{"compound": "NaRaTiNbO6", "space_group": "F-43m", "method": "r2SCAN with spin–orbit coupling", "valence split off energy [eV]": 0.017, "valence spin splitting [meV]": 0.00, "conduction split off energy [eV]": 0.070, "conduction spin splitting [meV]": 0.00}
{"compound": "CsAg3HfS4", "space_group": "P-43m", "method": "r2SCAN with spin–orbit coupling", "valence split off energy [eV]": 0.072, "valence spin splitting [meV]": 0.00, "conduction spin splitting [meV]": 0.00}